Calculated properties

Q: What does vdW-DF-cx give for Ta3Mo (Pmma)?
A: The DOS near EF (about ±0.2 eV) is 0.919 states/eV per atom.

Task: estimate the HSE06 result for the (100) face of Mg3MoN4 (C2/m) (9.0 Å film).
Answer: specific surface energy 0.63 J m-2

Task: estimate the r²SCAN result for the (010) face of GaAl2As2Sb (Imm2) (18.5 Å film).
Answer: specific surface energy 0.86 J m-2

Task: estimate the PET-OMat-S (machine-learned potential) result for Sc2SbSe (P-6m2).
Answer: V/N 23.6 A^3/atom

Task: estimate the r²SCAN result for Ti2RuNiSb2 (I-42d).
Answer: V/N 18.1 A^3/atom

Q: What does r²SCAN give for the (001) face of Ca2Ag3In2 (C2/m) (13.1 Å film)?
A: The specific surface energy is 0.87 J m-2.

Q: What does PBEsol give for P substituting for Se (next to 1 Ga and 3 V) in V3CoGaSe8 (R3m) (1 in 16) (remark: doubtful: the average over energy may be far from the value at the Fermi level itself, and can even change the other way)?
A: The DOS near EF (about ±0.4 eV) is 0.542 states/eV per atom and the spin polarization around the Fermi energy is -4.69 %.

Q: What does r²SCAN+D3(BJ)-ATM+SOC give for the neutral Pt_Hf defect in Hf2TiPt9 (P4/mmm) (48-atom cell)?
A: The DOS near EF (about ±0.4 eV) is 0.398 states/eV per atom.

Task: estimate the r²SCAN result for Mg8Ga (I4/mmm).
Answer: DOS near EF (about ±0.4 eV) 0.366 states/eV per atom

Q: What does HSE06 give for the (11-20) face of Ta2VO6 (P-31m) (5.2 Å film)?
A: The total magnetic moment per atom is 0.33 μ_B/atom.

Q: What does r²SCAN+D3(BJ)-ATM give for Ge substituting for As (next to 3 Al and 1 In) in In2Al2AsSb3 (Cm) (1 in 6) (remark: doubtful: it includes the strain energy of another functional's geometry)?
A: The substitution energy E_sub is 1.03 eV.

Q: What does r²SCAN give for the Mg_Hf defect in SrHfO3 (Pnma) (1 in 8)?
A: The total magnetic moment per cell is 2 Bohr magnetons and the largest local spin magnetic moment μ_spin is 0.320 Bohr magnetons.

Task: estimate the PBEsol result for the (100) face of MgY2Se3 (I4/mmm) (7.9 Å film).
Answer: DOS near EF (about ±0.2 eV) 0.501 states/eV per atom

Task: estimate the PBEsol result for the Bi_Ca defect in CaCrF6 (R-3) (1 in 4).
Answer: DOS near EF (about ±0.4 eV) 0.467 states/eV per atom, spin polarization around the Fermi energy 100 %, total magnetic moment per cell 9 Bohr magnetons and largest local spin magnetic moment μ_spin 1.913 Bohr magnetons

Q: What does r²SCAN give for the Cu_Pd defect (site 1 of 4) in Ti2NbPd8 (P-1) (1 in 24)?
A: The DOS near EF (about ±0.4 eV) is 0.553 states/eV per atom.

Q: What does r²SCAN-L give for the Ag_Cu defect in CuAu-ordered CuInS2 (P-4m2) (25% Ag)?
A: The theoretical electronic gap between occupied and empty levels is 0.188 eV.